N_i^× in NbRhCo4 (No. 216) (supercell of 24 atoms) was studied in r²SCAN, where its maximum host-atom displacement equals 0.379 Å. fluorite-type samarium dihydride was studied in MACE-MPA-0 (machine-learned potential), where its formation enthalpy equals -0.74 eV atom⁻¹. When it is measured, the formation enthalpy is -0.6474 eV/atom (single crystal, 298 K). Within r²SCAN, LiSnBr3 (No. 11) is found to have a mean atomic volume of 32.2 Å^3/atom. Nb substituting for Ir in Ir (I4/mmm) (1 in 36) was studied in LDA (remark: doubtful: it includes the strain energy of another functional's geometry), where its ΔE_sub equals -2.19 eV. Mg2Hg2SeTe3 (Pm) was studied in BLYP+D3, where its formation enthalpy equals -0.63 eV atom⁻¹. Within PBEsol+D3, a two-dimensional (2D) nanosheet of ordered In0.375Ga0.625Se0.5S0.5 (No. 6) (2 layers thick) (remark: doubtful) is found to have an E_vac − E_VBM of 5.55 eV. SrAu2Sn2 (No. 2) was studied in r²SCAN, where its cell length a equals 4.647 Å, its lattice parameter b equals 5.144 Å, its cell length c equals 6.146 Å, its ρ_calc equals 9.366 g/cm³, its mean nearest-neighbor separation equals 2.876 Å and its avg. distance from Au to its 6 NNs equals 2.833 Å. A neutral Zr vacancy (3-fold site) in Zr4InN2 (Cmcm) (28-atom cell, from the pure elements) was studied in r²SCAN+SOC (remark: doubtful: it includes the strain energy of another functional's geometry), where its defect formation energy equals 2.13 eV. Within EAM (force field), the (110) Co3Ni2Al5 surface (No. 123) (8.0 Å slab) is found to have an E_surf of 2.49 J/m2. Within PET-OMat-S (machine-learned potential), the (110) MnFe2Ge surface (No. 216) (4.0 Å slab) is found to have an E_surf of 1.57 J/m2. A neutral Ru vacancy in MgVRu2 (P4/mmm) (32-atom cell) was studied in HSEsol, where its density of electronic states g(E) within roughly 0.4 eV on either side of the Fermi level equals 0.454 states/eV per atom. Mn_Mg in Mg4Rh7As6 (No. 229) (sublattice concentration 1/8) was studied in AM05, where its density of electronic states g(E) within roughly 0.4 eV on either side of the Fermi level equals 0.369 states/eV per atom, its DOS spin polarization near E_F equals -2.15 %, its total spin magnetic moment of the cell equals 4.236 Bohr magnetons and its largest on-site spin moment equals 3.962 Bohr magnetons.